DFT results

compound & symmetry & functional & formation energy referenced to the R3m phases of Sn3Ge2 and Sn3Si2 [meV per atom] \\
\hline
Sn6SiGe3 & R3m & r2SCAN meta-GGA & -0.491 \\